initially clean buckled-dimer Si(100)-p(2×2) with 10.2 Cl atoms added per nm², one impact of a neutral 50 eV Ar atom, incident along the normal, aimed at a point 0.1 Å from the highest atom, which is Cl, on a line that passes 0.10 Å from Cl 1.0 Å above the top and 1.68 Å from Si at the top, slab at 0 K, depths below the host's highest atom, negative above it by r2SCAN molecular dynamics (remark: one trajectory, not a mean) → potential energy gain after 61.7 fs 18.52 eV, potential energy gain after 102.9 fs 31.55 eV, potential energy gain after 144.9 fs 35.96 eV, potential energy gain after 186.9 fs 34.04 eV, potential energy gain after 480.9 fs 25.95 eV
O/TiN(100) at a coverage of 16.8 atoms/nm² on the initially bare surface, recoil ejection of O from the surface, kick along the outward normal to the O atom, which has 2 O-Ti bonds to the surface and lies 3.24 Å below the highest atom, 0.71 nm² cell at 0 K, one trajectory after a recoil of 10.56 eV by r2SCAN molecular dynamics → potential energy gain after 59.4 fs 8.66 eV, potential energy gain after 74.39 fs 8.44 eV, potential energy gain after 89.49 fs 8.63 eV
clean m-HfO2(-111), one impact of a neutral 50 eV Ar atom, incident at 55° from the normal, on a line that passes 1.49 Å from O 0.6 Å below the top and 0.70 Å from Hf 0.9 Å below the top, slab at 0 K, depths below the host's highest atom, negative above it by r2SCAN molecular dynamics (remark: one trajectory, not a mean) → potential energy gain after 25.9 fs 0.18 eV, potential energy gain after 30.1 fs 1.05 eV, potential energy gain after 43.5 fs 8.64 eV, potential energy gain after 48.8 fs 26.49 eV, potential energy gain after 55.7 fs 16.43 eV, potential energy gain after 84.2 fs 18.03 eV
GaN(0001) with θ(Cl) = 3/4 ML, 1 ML being one per top Ga, one impact of a neutral 25 eV Ar atom, incident along the normal, on a line that passes 1.42 Å from Cl 1.8 Å above the top and 0.16 Å from Ga 0.1 Å below the top, slab at 0 K, depths below the host's highest atom, negative above it by r2SCAN molecular dynamics (remark: one trajectory, not a mean) → potential energy gain after 227.9 fs 9.18 eV, potential energy gain after 438.4 fs 7.19 eV